Crystal  Functional  Remark  log10 of the forward rate constant in s⁻¹ at 200 °C  log10 of the forward rate constant in s⁻¹ at 300 °C  log10 of the forward rate constant in s⁻¹ at 400 °C
decomposition of adsorbed COH to adsorbed OH and adsorbed atomic carbon on Al-terminated Al₃Ta(110)  harmonic transition-state theory on optB88-vdW//rev-vdW-DF2  the same calculation in rev-vdW-DF2 missed its lab check on barriers  9.1  9.7  10.2